First-principles data

HSE06 run on low quartz (silica), Cu_Si defect, charge 0, spin 3/2, about C2 symmetry, nucleus: Si with 4 O at 1.61 to 1.63 Å, 3.11 Å from the atom with the most spin, mean of 2 alike, the higher in isotropic coupling's size of 2 such (remark: the isotropic part lacks core polarization) finished: ²⁹Si a_iso = 3.32 MHz, A_dip(²⁹Si) (A∥ = A_iso + 2A_dip) = -0.93 MHz
HSE06 run on β-silicon nitride (P6₃/m), Auᵢ defect, charge -2, spin 1/2, about Cs symmetry, nucleus: Si with 4 N at 1.68 to 1.74 Å, 5.54 Å from the atom with the most spin (remark: this charge is never the stable one; the isotropic part lacks core polarization) finished: ²⁹Si a_iso = -19.7 MHz, A_dip(²⁹Si) (A∥ = A_iso + 2A_dip) = -1.06 MHz